Computed values

4H-SiC (P6₃mc), pressure: 9 GPa by DFT-PBEsol -> calculated band gap 2.12 eV [experiment: SiC (4H, P63mc) at ambient pressure: band gap 3.3 eV]